Calculated properties

When a substitutional fluorine impurity at the sulfur site (FS) in Ag₂MgS₄Sn (I4̄) is calculated with r2SCAN with HSE06 band edges, the number of unpaired spins in charge state +1 is 0.00, the number of unpaired spins in charge state 0 is 1 and the number of unpaired spins in charge state -1 is 0.00. We ran DD-RSH-CAM on interstitial H in BiCu3S3 (P212121) and found that its ε(1-/1+) − E_v is 1.30 eV and its E_c − ε(1-/1+) is 0.74 eV. We ran r2SCAN on the (100) surface of Ti2Ta2C3 (C2/m) (ending in C over Ta) and found that its vacuum work function is 5.6 eV. We ran r2SCAN+U on the (010) surface of Sr2Cr3O8 (P-1) (ending in O over O and Sr) and found that its surface relaxation Δz of the outer O atoms (relative to the slab center, outward positive) is -0.32 Å. We ran r2SCAN on the (010) face of Ga₂O₄Sn (Ama2) (terminated by a half-occupied layer of O over Sn) and found that its energy of occupied surface states above the valence band maximum is 0.37 eV, its surface LUMO depth below the bulk conduction band minimum is 0.28 eV and its average surface stress (f_xx + f_yy)/2 (positive in tension) is -0.5 N/m. When Ge₂Sc₅Te₂ (Cmce) is calculated with r2SCAN, the heat of formation is -1.1 eV atom⁻¹. When the As–Rh antisite pair in skutterudite rhodium triarsenide (charge: 0) is calculated with r2SCAN, the formation energy of a close antisite pair is 4.50 eV. When a substitutional fluorine impurity at the oxygen site (FO) in zinc(II) oxide (P6₃mc) (site 2a at 0 0 0.13, in the growth that favours it most) is calculated with r2SCAN with HSE06 band edges, the defect formation energy at the valence band maximum (q = +1) is -2.00 eV and the defect formation energy at the valence band maximum (q = 0) is 0.40 eV. We ran r2SCAN on a neutral niobium monovacancy (VNb) in AlNbRu₂ (Fm3̄m) (Nb-rich) (remark: ends as Ru on Nb's site beside a vacancy of Ru) and found that its defect formation energy (no ionic relaxation) is 5.61 eV. We ran r2SCAN with HSE06 band edges on interstitial H in SrP3 (C2/m) (in the growth that favours it most) (remark: further charges may be stable) and found that its E_form (E_F at midgap) is 1.37 eV. When a statistically disordered mixed crystal of Sb₁.₈Bi₀.₂Te₃ (R3̄m) is calculated with r2SCAN+rVV10, the mixing enthalpy ΔH_mix is 0.6 meV per atom, the alloy interaction parameter is 0.017 eV per shared site, the mass density is 6.48 g/cm^3 and the relative excess volume V^E/V_Vegard is -0.1 %. We ran HSE06 on the (010) face of gallium tantalate (Cmmm) (terminated by O over GaTaO₂, from the bulk band edges) and found that its VBM depth below vacuum is 8.3 eV.